First-principles data

MgLuAlO4 (11-20) (space group R3m), 5.0 Å film by HSE → mean nearest-neighbor separation 1.897 Å, separation of the film's two opposite outermost atomic planes 3.537 Å, minimum nearest-neighbour distance 1.762 Å
NbSnS2Se2 (space group C2/m), two-dimensional (2D) nanosheet, 1 layer by r2SCAN+D3(BJ) → mean nearest-neighbor separation 2.558 Å, out-of-plane distance between the outermost atoms 3.193 Å, cell parameter a 3.574 Å, cell length b 6.603 Å
TaOsSb, (110) film, about 13 Å thick (on the ordered crystal's own axes), with As for the outermost Sb by GGA-PBEsol → mean nearest-neighbor separation 2.582 Å, out-of-plane distance between the outermost atoms 10.79 Å, nearest-neighbor distance between a substituted site and the rest of the film 2.612 Å
Ni2MnGa (100) (space group I4/mmm), 5.6 Å film by GGA-PBEsol → mean nearest-neighbor separation 2.441 Å, separation of the film's two opposite outermost atomic planes 3.941 Å, minimum nearest-neighbour distance 2.360 Å